Ni2TiTe3 (P21/m, #11), Zr substitutional on Ti (Zr(Ti)), 1 in 4 by r2SCAN+rVV10+SOC (remark: doubtful: it includes the strain energy of another functional's geometry) => energy of substitution -0.4 eV
BaO6Cl2 (Fdd2, #43), F substitutional on O (F(O)) (site 2 of 3), 1 in 24 by r2SCAN => energy of substitution -1.3 eV
Sn2TaHfS8 (C2/m, #12), Bi substitutional on Sn (Bi(Sn)), 1 in 4 by rVV10 => energy of substitution 1.2 eV
ordered GaTe0.25S0.75 (Cm, #8), Se substitutional on S (Se(S)) (site 1 of 3), 1 in 12 by r2SCAN+D4 => energy of substitution 0.2 eV